Q: What does r2SCAN+rVV10 give for a film of La(111) on WB(110) (α-MoB type)?
A: The reversible work per unit area to separate the interface into two free surfaces is 3.12 J/m2, the work of adhesion (capped at twice the metal surface energy) is 1.70 J/m2, the Young–Dupré contact angle is 0 ° and the vertical distance across the interface is 2.26 Å.

Task: estimate the r2SCAN+rVV10 result for Pm-3m ScPt3(100) on I4/mmm Ca4As2O(001) (remark: this method failed a lab check: work of separation).
Answer: work per unit area to separate the interface into two free surfaces 1.88 J/m2

Task: estimate the r2SCAN+rVV10 result for a film of Zn(0001) on TiO2(101) (anatase structure) (remark: this method failed a lab check: a work of adhesion's change between two substrates).
Answer: reversible work per unit area to separate the interface into two free surfaces 0.59 J/m2, work of adhesion (capped at twice the metal surface energy) 0.59 J/m2 and Young–Dupré contact angle 89 °

Task: estimate the r2SCAN+rVV10 result for Rh(001) on GeO2(0001) (quartz structure) (remark: this method failed a lab check: a work of adhesion's change between two substrates).
Answer: reversible work per unit area to separate the interface into two free surfaces 0.49 J/m2, work of adhesion (capped at twice the metal surface energy) 0.49 J/m2 and Young–Dupré contact angle 147 °

Q: What does r2SCAN+rVV10 give for Cmcm InPO4(011) on I-42d ZnGeP2(100)?
A: The work per unit area to separate the interface into two free surfaces is 1.09 J/m2, the shortest nearest-neighbour distance across the interface is 2.09 Å and the interface dipole barrier is 0.63 eV.

Q: What does r2SCAN+rVV10 give for P-31m SrSb2O6(10-12) deposited on I4/mmm Ca2ZnN2(001)?
A: The work per unit area to separate the interface into two free surfaces is 1.25 J/m2, the shortest nearest-neighbour distance across the interface is 2.01 Å and the interface dipole barrier is 2.62 eV.

Task: estimate the r2SCAN+rVV10 result for Pna21 CdP2(100) deposited on R-3m KBiS2(10-14).
Answer: work per unit area to separate the interface into two free surfaces 0.47 J/m2, shortest nearest-neighbour distance across the interface 2.60 Å and interface dipole barrier 1.07 eV

Q: What does r2SCAN+rVV10 give for Pmn21 WTe2(001) deposited on P6/mmm LaGa2(10-12)?
A: The work per unit area to separate the interface into two free surfaces is 1.05 J/m2, the shortest nearest-neighbour distance across the interface is 2.99 Å and the contact potential difference Φ(WTe2) − Φ(LaGa2) is 2.10 eV.

Task: estimate the r2SCAN+rVV10 result for Fd-3m ScNi2(111) deposited on Fm-3m Au(111).
Answer: work per unit area to separate the interface into two free surfaces 3.55 J/m2, shortest nearest-neighbour distance across the interface 2.67 Å and contact potential difference Φ(ScNi2) − Φ(Au) -1.51 eV

Task: estimate the r2SCAN+rVV10 result for P213 RuSi(100) deposited on P42/mnm MgTa2O6(100).
Answer: work per unit area to separate the interface into two free surfaces 1.10 J/m2, shortest nearest-neighbour distance across the interface 1.74 Å and interface dipole barrier -0.95 eV

Q: What does r2SCAN+rVV10 give for Pnnm Bi2O2S(110) deposited on R-3m Ba3Nb2O8(01-12)?
A: The work per unit area to separate the interface into two free surfaces is 0.73 J/m2, the shortest nearest-neighbour distance across the interface is 2.40 Å and the interface dipole barrier is 0.48 eV.

Q: What does r2SCAN+rVV10 give for Ru(0001) on Ta-ended Ta2AlC(0001) (211 MAX structure) (remark: this method failed its lab check)?
A: The reversible work per unit area to separate the interface into two free surfaces is 6.25 J/m2, the work of adhesion (capped at twice the metal surface energy) is 6.25 J/m2 and the Young–Dupré contact angle is 22 °.

Q: What does r2SCAN+rVV10 give for Sn(100) on B-ended Ta2B(001) (CuAl2 structure)?
A: The reversible work per unit area to separate the interface into two free surfaces is 2.03 J/m2, the work of adhesion (capped at twice the metal surface energy) is 1.19 J/m2, the Young–Dupré contact angle is 0 ° and the vertical distance across the interface is 1.94 Å.

Q: What does r2SCAN+rVV10 give for Pm-3m NbIr3(110) deposited on R-3c LaAlO3(10-14) (remark: this method failed a lab check: work of separation)?
A: The work per unit area to separate the interface into two free surfaces is 2.51 J/m2.

Q: What does r2SCAN+rVV10 give for P21/m ZrSe3(001) deposited on F-43m AlSb(110)?
A: The work per unit area to separate the interface into two free surfaces is 0.32 J/m2, the shortest nearest-neighbour distance across the interface is 2.35 Å and the interface dipole barrier is 0.28 eV.

Q: What does r2SCAN+rVV10 give for Fm-3m MgO(100) on Pnma Ca2Si(100)?
A: The work per unit area to separate the interface into two free surfaces is 0.51 J/m2, the shortest nearest-neighbour distance across the interface is 2.37 Å and the interface dipole barrier is -0.51 eV.

Q: What does r2SCAN+rVV10 give for Pm-3m SrHg(100) deposited on P63mc ZnS(10-10) [4H polytype] (remark: this method failed a lab check: work of separation)?
A: The work per unit area to separate the interface into two free surfaces is 1.36 J/m2.

Q: What does r2SCAN+rVV10 give for P63/mmc Ti(10-10) deposited on P4/mmm TaRu(101)?
A: The work per unit area to separate the interface into two free surfaces is 5.58 J/m2, the shortest nearest-neighbour distance across the interface is 2.59 Å and the contact potential difference Φ(Ti) − Φ(TaRu) is -0.67 eV.

Task: estimate the r2SCAN+rVV10 result for P-4m2 Si3Ge(112) [diamond structure (110)] deposited on F-43m InAs(110).
Answer: work per unit area to separate the interface into two free surfaces 1.48 J/m2 and shortest nearest-neighbour distance across the interface 2.35 Å

Q: What does r2SCAN+rVV10 give for F-43m AlAs(110) deposited on P-4m2 AlGaAs2(100) [zincblende (110)], lattice match 3?
A: The reversible work per unit area to separate the interface into two free surfaces is 1.06 J/m2, the smallest atom-to-atom distance between the two slabs is 2.46 Å and the interface dipole potential step is 0.02 eV.

Q: What does r2SCAN+rVV10 give for P42/mnm SnO2(101) deposited on Pnma TlAgTe(101)?
A: The work per unit area to separate the interface into two free surfaces is 0.97 J/m2, the shortest nearest-neighbour distance across the interface is 2.41 Å and the interface dipole barrier is 1.29 eV.

Q: What does r2SCAN+rVV10 give for P4/mmm FePt(001) deposited on P21/c Co2Al9(001)?
A: The work per unit area to separate the interface into two free surfaces is 5.20 J/m2, the shortest nearest-neighbour distance across the interface is 2.53 Å and the contact potential difference Φ(FePt) − Φ(Co2Al9) is 1.08 eV.

Task: estimate the r2SCAN+rVV10 result for a film of K(110) on VN(110) (rock salt type).
Answer: reversible work per unit area to separate the interface into two free surfaces 1.23 J/m2, work of adhesion (capped at twice the metal surface energy) 0.26 J/m2, Young–Dupré contact angle 0 ° and vertical distance across the interface 2.25 Å

Task: estimate the r2SCAN+rVV10 result for Fm-3m LaH2(111) deposited on I4/mmm TiAl3(101).
Answer: work per unit area to separate the interface into two free surfaces 2.10 J/m2, shortest nearest-neighbour distance across the interface 1.88 Å and contact potential difference Φ(LaH2) − Φ(TiAl3) -1.88 eV

Task: estimate the r2SCAN+rVV10 result for P63/mmc Tb(10-11) deposited on P6/mmm VB2(10-11).
Answer: work per unit area to separate the interface into two free surfaces 3.36 J/m2, shortest nearest-neighbour distance across the interface 2.53 Å and contact potential difference Φ(Tb) − Φ(VB2) -1.50 eV

Q: What does r2SCAN+rVV10 give for Ia-3 Gd2O3(110) on F-43m BeSe(110)?
A: The work per unit area to separate the interface into two free surfaces is 1.89 J/m2, the shortest nearest-neighbour distance across the interface is 1.53 Å and the interface dipole barrier is -3.35 eV.

Task: estimate the r2SCAN+rVV10 result for a film of Ru(0001) on SrO(110) (rock salt type) (remark: this method failed a lab check: a work of adhesion's change between two substrates).
Answer: reversible work per unit area to separate the interface into two free surfaces 1.36 J/m2, work of adhesion (capped at twice the metal surface energy) 1.36 J/m2 and Young–Dupré contact angle 125 °

Task: estimate the r2SCAN+rVV10 result for P63/mmc Zr(0001) on Pm-3m ZrRh3(111).
Answer: work per unit area to separate the interface into two free surfaces 5.10 J/m2, shortest nearest-neighbour distance across the interface 2.63 Å and contact potential difference Φ(Zr) − Φ(ZrRh3) -0.12 eV

Task: estimate the r2SCAN+rVV10 result for P-3m1 Sb2Te(0001) deposited on Fm-3m Pd(111).
Answer: work per unit area to separate the interface into two free surfaces 2.21 J/m2, shortest nearest-neighbour distance across the interface 2.48 Å and contact potential difference Φ(Sb2Te) − Φ(Pd) -1.25 eV

Task: estimate the r2SCAN+rVV10 result for Fddd TiGe2(111) deposited on P-4m2 AlInAs2(100) [zincblende (110)] (remark: this method failed a lab check: work of separation).
Answer: work per unit area to separate the interface into two free surfaces 0.93 J/m2

Q: What does r2SCAN+rVV10 give for C2/m Sc2Si2O7(110) deposited on C2/c Y2GeO5(20-1)?
A: The work per unit area to separate the interface into two free surfaces is 1.37 J/m2, the shortest nearest-neighbour distance across the interface is 1.99 Å and the interface dipole barrier is 0.23 eV.

Q: What does r2SCAN+rVV10 give for Cr(110) on Al2SiO5(101) (andalusite structure) (remark: this method failed a lab check: a work of adhesion's change between two substrates)?
A: The reversible work per unit area to separate the interface into two free surfaces is 1.51 J/m2, the work of adhesion (capped at twice the metal surface energy) is 1.51 J/m2 and the Young–Dupré contact angle is 121 °.